We ran HSE06 on a Si dangling bond (backed by two Si and one Ge) near the interface of nitrided SiO2 on Si0.75Ge0.25(110) strained to Si (0.6 Å into the Si0.75Ge0.25 from interface 1, total charge 0, reaction: Si• + H2 → Si-H + H) (remark: one path at one site in one model; the released atom ends up bonded, not free; an end point may not be fully relaxed; more than one step, with one saddle converged; the path dips below its end; this method missed its lab check) and found that its reverse energy barrier is 0.65 eV.
We ran PBEsol on rescaled r2SCAN geometries (VASP) on N_Si at the ESF on the (111) plane in silicon [Fd-3m, no. 227] (in the q = +1 charge state) (remark: not checked against measurements) and found that its E_seg at the site nearest the fault plane, negative for binding is 0.039 eV and its E_seg at the most stable site near the fault, negative for binding is -0.001 eV.
We ran RPBE//r2SCAN+rVV10 on the etch step F(g) → F (on its neighbour Ge), with none of the surface's bonds parted (the first reaction of F• near the Ge-Ge back bond of (*Ge)GeF3; once the site has reacted with 2 F2) on Si0.5Ge0.5(100)-(2×1) with one F per dimer atom (surface area of 1.22 nm² per cell) (remark: r2SCAN+rVV10 missed its lab check on barriers; a barrierless path may exist; a lower path may exist; another bond may react more easily; its electronic state is in doubt; one random arrangement of the alloy; semilocal DFT tends to lower or remove radicals' barriers; the etchant has already bound at the start; the product is barely a minimum; the saddle covers only part of the step; the saddle may be that of another motion) and found that its reverse activation barrier, E_a,rev is -0.01 eV.
When O_Se–V_Se complex with both defects in the same Se plane of free-standing monolayer 2H-MoSe2 is calculated with HSE06 (remark: may be a broken-symmetry spin state; such sites, shapes and spins missed their lab check), the total spin moment, charge state -1 is 1 μB.
When an added N atom (bonded to 1 Ti at 2.09 Å and 4 Hf at 2.18 to 2.38 Å; 2.1 Å into the monoclinic HfO2(010) from the electrode's outer plane) at interstitial N (2.1 Å into the monoclinic HfO2(010) from the electrode's outer plane) in a stack of m-HfO2(010) with TiN(001) top and bottom electrodes is calculated with r2SCAN ΔSCF (remark: atoms' shifts narrowly missed their lab check; one small model of the interface; the stack has a lower, rebuilt form; includes a wider rearrangement of the stack; atoms move off their sites), the N 1s BE (vs. E_F, calibrated to one measured line) is 396.62 eV and the N 1s binding energy shift with respect to the average peak position within the electrode without the defect is -0.41 eV.
We ran RPBE on the Al-rich APB on (1 1 1) with R = 1/2[1 -1 1] in CsCl-type NiAl (remark: not checked against measurements) and found that its E_APB with the Al chemical potential fixed at its elemental value is 0.297 J/m2.
We ran HSE06 ΔSCF on r2SCAN geometries on an O atom (neighbours Ga at 1.84 Å (which has 4 O), Ga at 1.88 Å (3 O), In at 2.14 Å (5 O); 2.81 Å from the defect) at interstitial H (charge -1; as H on metal; nearest metals Ga at 1.5 Å, Ga at 2.8 Å, Ga at 3.1 Å, Ga at 3.3 Å and In at 3.4 Å) in a-In-Ga-O (cation ratio In:Ga = 1:5) (remark: not checked against measurements; a learned potential made the glass; usually not the lowest form at this charge; without the cell's charged background, about 0.2 eV higher per unit of positive charge) and found that its O 1s core-level shift (CLS) from the mean O binding energy in the pristine film is -0.11 eV.
When Ge on Si's site next to Ge on Si's site in α-quartz SiO2 [P3221] (charge -1, spin 1/2, about C1 symmetry, nucleus: O with 1 Si at 1.60 Å and 1 Ge at 1.75 Å, 3.31 Å from the atom with the most spin) is calculated with PBEsol on HSE06 geometries (remark: this charge is never the stable one), the isotropic ¹⁷O hyperfine constant A_iso is -48.9 MHz, the anisotropic ¹⁷O hyperfine coupling constant b (A∥ = a + 2b) is -2.01 MHz, the ¹⁷O quadrupolar coupling constant C_Q is -6.39 MHz and the ∫(ρ↑ − ρ↓) dV over the atom's Voronoi cell is 0.035 electrons.
We ran r2SCAN+rVV10//rev-vdW-DF2 on H atom transfer from adsorbed CH2C(CH2)NH to the Si-terminated NiSi2(111) surface, leaving CH2C(CH2)N* (remark: not checked against measurements) and found that its reaction energy for separately adsorbed reactants and products is 0.38 eV.
We ran r2SCAN+rVV10 on germanium (100) surface, initially bare with p(2×2) buckled dimers, after adsorption of 3.1 × 10¹⁴ HF molecules/cm² (surface area of 1.28 nm² per cell) (remark: from a provisional projection) and found that its average ICOHP of the H-Ge bonds for added H coordinated to 1 Ge is -6.15 eV and its mean ICOBI per H–Ge bond, added H with 1 Ge neighbours is 0.93.
We ran r2SCAN on r2SCAN+rVV10 geometries on an O atom (in CH4AlO; bonded to H and Al; accepting an H bond from O) of the adsorbed product of the step O-AlMe2* + H2O → O-AlMe(OH)* + CH4 (earlier: AlMe3 monomer binds at O-H and loses Me as CH4) on amorphous InGaZnO4 with 6.9 OH per nm² (coverage 0.86 per nm²) (remark: one small patch, and a learned potential made the glass; the surface is metastable, as it has a lower form; the product may have lower forms) and found that its ground-state Bader charge of O is -1.43 e, its atoms-in-molecules (AIM) charge on O with the core vacancy present and its charge counted is -0.84 e and its adsorbate Bader electron gain in the core-hole state (overstates charge transfer) is 0.15.
We ran HSE06+rVV10 on r2SCAN+rVV10 geometries on single K atom on freestanding pristine monolayer 1H-MoS2 (remark: not checked against measurements) and found that its activation energy for penetration of the sheet from the site where it lands is 10.33 eV.
When ScOsGe [P-62m, no. 189] (at the r2SCAN equilibrium geometry) is calculated with LAK + Boltzmann transport with a constant relaxation time (remark: the same calculation in r2SCAN missed its lab check on Hall coefficients for a constant mean free path; a component's sign depends on the scattering that is assumed; may not be converged; so anisotropic that a polycrystal's value can lie far from the mean; numerically unsure, as it hardly conducts in one direction), the ordinary low-field Hall coefficient R_H for B ∥ a at 295 K (negative for electrons) is 10.5 ×10⁻¹⁰ m³/C, the ordinary weak-field Hall coefficient at 295 K with the field along the c axis (negative for electron-like carriers) is 52.2 ×10⁻¹⁰ m³/C and the orientation-averaged normal Hall coefficient at 295 K (low field, negative for n-type conduction) is 24.4 ×10⁻¹⁰ m³/C.
We ran rev-vdW-DF2 on CH3C(O)CHCCH2 adsorbed on Si-terminated IrSi(011) (axes b < a < c) (remark: this method missed its lab check) and found that its adsorption energy, with more negative values meaning stronger binding is -2.94 eV and its formation energy referenced to gas-phase CH4, H2O and H2 is 4.34 eV.
We ran HSE06 on a Hf_i center in monoclinic hafnia (net spin moment: 0 μB for charge +2, 1 μB for charge +1) and found that its charge-state transition level (+2/+1) referenced to the VBM is 4.29 eV and its charge-state transition level (+2/+1) under the CBM is 1.43 eV.
When the gas-phase reaction Hf(CH3O)3Cp + SiH3NHSiH3 → Hf(N(SiH3)2)(CH3O)3 + CpH (second reactant: a molecular model of an imide bridge; surface modeled: silicon nitride) is calculated with PBE0-D3(BJ)//ωB97X-D3(BJ) (remark: not checked against measurements), the H(TS) − H(separated reactants) at 298 K on the singlet (S = 0) surface is 84.1 kJ/mol.
When gaseous W(O)Me (name: methyloxotungsten) is calculated with binary-encounter-Bethe (BEB) theory on Hartree-Fock orbitals with an ωB97M-V threshold (remark: not checked against measurements; Hartree-Fock's electronic state may differ from DFT's), the Maxwellian electron-impact ionization rate coefficient at T_e = 2 eV is 3.5e-16 m³/s, the Maxwellian electron-impact ionization rate coefficient at T_e = 3 eV is 2.4e-15 m³/s, the Maxwellian electron-impact ionization rate coefficient at T_e = 5 eV is 1.4e-14 m³/s and the Maxwellian electron-impact ionization rate coefficient at T_e = 10 eV is 6.7e-14 m³/s.
We ran optB88-vdW//rev-vdW-DF2 on O atom transfer from adsorbed CH3O to the Al-terminated θ-CuAl2(001) surface, leaving CH3* (remark: not checked against measurements) and found that its reaction energy for separately adsorbed reactants and products is -1.60 eV.
When the band of the bend of CH bonded to two C and Ru (mixed with the skeletal bend at CH bonded to two C and Ru; the 5th highest in wavenumber of 7 such; one mode per cell) at the reacting site after the step aniline → NHPh* + H* (aniline dissociates at a bond to H) on bare Ru(0001) (1.0 nm² cell) is calculated with PBEsol (remark: such values missed their lab check in r2SCAN+rVV10; the product may have lower forms), the vibrational frequency in the harmonic approximation is 952 1/cm.
When the initial uptake of RuO4 after the inhibitor C6H6 (100 Pa; a full layer wherever it stays) on bare Ru(0001) versus methylated amorphous SiO2 (a model of SiOCH), with 2.8 Si-CH3 and 1.4 OH per nm² (precursor at 10 Pa) is calculated with transition-state theory on optB88-vdW//r2SCAN+rVV10 (no better than guessing on published processes) (remark: r2SCAN+rVV10 missed its lab check on sticking probabilities; first steps on ideal surfaces, not a film's selectivity; one patch of a glass that a learned potential made; the slab may have a lower form; this approach missed its lab check on selectivity; uptake on Ru(0001) may be too high; uptake on SiOCH may be too low), the log10 uptake rate on Ru(0001) minus log10 uptake rate on SiOCH at 150 °C is 12.0.
We ran HSE06-D3(BJ)//r2SCAN+rVV10 on the reaction MoOF4 → MoOF3* + F* on m-ZrO2(-111) hydroxylated with 4.5 bridging OH nm⁻² (A = 1.33 nm² per cell) (remark: r2SCAN+rVV10 missed its lab check on barriers; includes a rearrangement of the surface) and found that its E_a from the adsorbed state is 1.56 eV.
We ran PBEsol on random vacancies on the Si sublattice of titanium monosilicide [Pnma, no. 62] (concentration 6% on the silicon sublattice, 3.1 per 100 sites overall) and found that its root mean square deviation (RMSD) of atomic positions from the lattice sites is 0.05 Å and its largest principal strain against the perfect crystal at equal volume (in any cell, uncertain by up to 2 points) is 0.5 %.
We ran ωB97M-V/SMD//B3LYP-D4 on the aqueous etch step in which H2O, aided by the H2PO4⁻ ion, breaks the Si-O bond of the SiO2 model cluster Si(OH)2F-OSiH3 (plus 3 explicit H2O, etchant conc. 1 M, proceeding associatively on a path other than the lowest found) (remark: this method missed its lab check) and found that its Gibbs free energy barrier at 25 °C (largest rise from the reactants or any preceding minimum) is 51.0 kJ/mol.
When one Y atom on substrate-free monolayer 1H-MoS2 with one vacant Mo site is calculated with rev-vdW-DF2 on r2SCAN+rVV10 geometries (remark: not checked against measurements; leaving the opening costs more), the penetration barrier through the sheet from the most stable site is 3.46 eV.
When gas-phase negative ion formation via e⁻ + SiFI3 → SiFI2⁻ + I is calculated with CCSD(T)//ωB97X-D3(BJ) (remark: not checked against measurements), the thermodynamic energy threshold E_thr at 0 K is -0.17 eV.
We ran scalar-relativistic CCSD(T) on the Sc + Y system (two neutral atoms in free space) (lowest state found, impact parameter b = 0, vs. E_cm) (remark: not checked against measurements) and found that its minimum interatomic separation R_min in a collision at 1000 eV is 0.566 Å.
When a-In-Zn-O (In:Zn = 1:3) containing an O_i defect (charge -2, as an oxide ion, with O bonded to Zn at 1.89 Å, In at 2.11 Å, In at 2.13 Å, Zn at 2.14 Å) is calculated with r²SCAN (remark: a learned potential made the glass), the highest harmonic vibrational frequency of the defect atoms (host fixed) is 552 1/cm and the Bader effective charge of that O is -1.29 e.
When the decomposition of adsorbed hexafluoroacetylacetonate to adsorbed CF3C(O)CC(CF3)O and adsorbed H on Rh(111) (hfac: hexafluoroacetylacetonate) is calculated with RPBE//rev-vdW-DF2 (remark: not checked against measurements), the reaction energy for separately adsorbed reactants and products is -0.14 eV.
We ran harmonic transition-state theory on RPBE//rev-vdW-DF2 on the reaction Co(EtCp)* + H* → Co* + EtCpH* on Al/Co-terminated CoAl(110) (EtCpH: 1-ethylcyclopentadiene) (remark: may include the slab's own magnetism; the program warned about an electronic state; the saddle is only one stage's, and another may be higher; DFT didn't follow the whole path) and found that its log₁₀(k_−1/s⁻¹), reverse step, per site with θ = 1 for each reacting adsorbate, T = 300 °C is 4.0.
We ran r2SCAN+rVV10 on the band of the antisymmetric deformation of SiH3 bonded to Si (2 modes per cell) at the reacting site after the step SiH2(g) + H* → SiH3* (at a surface Si atom at a step's edge; with very narrow terraces) on stepped 4H-SiC(000-1) (bilayer steps, H-covered) (in-plane cell area of 2.6 nm²) (remark: the product may have lower forms) and found that its intensity-weighted mean harmonic frequency is 948 1/cm and its harmonic wavenumber ν̃ of the deuterated analogue (D instead of H) is 679 1/cm.
When CH3CCHCCH2 adsorbed on the Co/Si termination of CoSi2(110) is calculated with optB88-vdW//rev-vdW-DF2 (remark: the same calculation in rev-vdW-DF2 missed its lab check), the formation energy ΔE_f with respect to gaseous CH4 and H2 is 4.00 eV.
We ran PBEsol on Al_Si at the CoSi2(111)/Ru(0001) coincidence interface (Si-terminated CoSi2) (areal solute density 1/0.86 nm⁻², commensurate 7:13 surface cells, θ = 5.2°, ε(Ru) = 2%, 2%) (remark: not checked against measurements; an idealized interface, with no sites tried inside the Ru) and found that its E_seg at the most stable segregation site, relative to a substitutional site in bulk CoSi2 (negative if bound) is -0.28 eV.